Computed values

When the reaction Mo(PF3)4(g) → Mo(PF3)3(g) + PF3(g) is calculated with B2GP-PLYP-D3(BJ)//ωB97X-D3(BJ) (remark: not checked against measurements), the bond strength (BDE, 0 K) is 1.63 eV.
We ran transition-state theory on ωB97M-V//r2SCAN+rVV10 on the reaction Ru(dmbd)(CO)2* + H2 → RuH(CO)2(dmbd·H)* on amorphous Si3N4 with 4.3 NH2 and 4.3 NH per nm², carrying the product of Ru(dmbd)(CO)3 → Ru(dmbd)(CO)2* + CO (1.16 nm² supercell, gas pressure 10 Pa) (remark: not checked against measurements; a higher saddle may lie on the way; its edge-sharing tetrahedra may be unusually reactive; one patch of a glass that a learned potential made; the slab has a lower form) and found that its log10 k_fwd (k_fwd in s⁻¹, adsorbed reactant) at 250 °C is 1.7.
We ran PBEsol on HSE06 geometries on the point defect C(i) in GaAs (gallium(III) arsenide) (charge +1, spin 1/2, about C2v symmetry, nucleus: As with 1 C at 1.92 Å and 3 Ga at 2.46 to 2.61 Å, 1.92 Å from the atom with the most spin, mean of 2 alike) (remark: the isotropic part lacks core polarization; in a test radical the isotropic part was over 25% off the all-electron value) and found that its Fermi contact hyperfine constant of ⁷⁵As is -17.8 MHz and its axial hyperfine interaction parameter b for ⁷⁵As (where A∥ = a + 2b) is -7.59 MHz.
We ran r2SCAN+rVV10 on Fe3 cluster adsorbed on the clean (-111) surface of monoclinic HfO2 (lowest-energy flat-lying configuration) and found that its closest Fe···Fe contact within the cluster is 2.40 Å, its distance to the nearest surface O atom is 1.93 Å, its total Bader charge of the cluster is 0.64 e, its Hirshfeld-partitioned net spin moment on the supported cluster is 8.6 μ_B and its E_adh, frozen free-cluster reference (positive = bound) is 4.56 eV.